Calculated properties

We ran DFT-r2SCAN on W₃MnB₄ [Pmm2] (nonmagnetic calculation) and found that its enthalpy of formation is -0.3 eV/atom.
We ran DFT-r2SCAN on TiV2B4C [P63/mmc] and found that its density is 5.10 g/cm3, its energy relative to competing phases is 65 meV per atom, its E_coh is 6.61 eV/atom and its DOS at the Fermi level is 0.45 per eV per atom.
When Cd₃SnAs₂Te₂ [Pmc2₁] is calculated with r2SCAN+rVV10, the B_0 is 34 GPa.
We ran r2SCAN+rVV10 on Ba3BiN [P63/mmc] and found that its cell volume per atom is 34 A^3/atom.